Within DD-PBE0 on HSE06 geometries, the oxygen–oxygen complex (O<sub>C</sub>–O<sub>C</sub>) in cubic diamond (C) (charge +1, spin 1/2, about Cs symmetry, nucleus: C with 3 C at 1.47 to 1.49 Å, with the most spin) is found to have a ¹³C Fermi contact term a of 160 MHz, a ¹³C anisotropic hyperfine parameter b (A∥ = a + 2b) of 75.2 MHz and an atomic spin population (Voronoi partitioning) of 0.633 electrons.
A substitutional beryllium impurity at the silicon site (Be<sub>Si</sub>) in 4H-SiC (space group P6<sub>3</sub>mc) (4H polytype, charge -1, spin 1/2, on the hexagonal site of Si, about Cs symmetry, nucleus: C with 1 Be at 1.83 Å and 3 Si at 1.84 to 1.85 Å, 3.23 Å from the atom with the most spin) was studied in HSE, where its ¹³C Fermi contact term a equals 7.51 MHz, its ¹³C anisotropic hyperfine parameter b (A∥ = a + 2b) equals 3.45 MHz, its atomic spin population (Voronoi partitioning) equals 0.030 electrons, its s-orbital spin population in the atom's PAW sphere equals 0.002 electrons and its integrated p spin density inside the atomic PAW sphere equals 0.017 electrons.